Calculated properties

compound & symmetry & theory & result \\
\hline
BaZr2F10 & C2/c & PBE0 & net spin moment 0.00 Bohr magnetons per atom \\
PbHgF4 & I4_1/amd & HSE & computed electronic band gap 3.98 eV \\